Task: estimate the r2SCAN on HSE06 geometries result for interstitial H (H_{i}) in C-type Y2O3 (charge 0, spin 1/2, about C3 symmetry, nucleus: Y with 6 O at 2.26 to 2.33 Å and 1 H at 2.44 Å, 2.44 Å from the atom with the most spin, mean of 4 alike) (remark: this charge is never the stable one; the isotropic part lacks core polarization).
Answer: ⁸⁹Y Fermi contact coupling a_iso 7.87 MHz and Y-89 axial HFCC b (A∥ = a_iso + 2b) -0.24 MHz